Simulation summary

Ag₂GaSbSe₄ (space group Ama2)
functional: MACE-MPA-0 (machine-learned potential)
atomic volume: 28.8 Å3/atom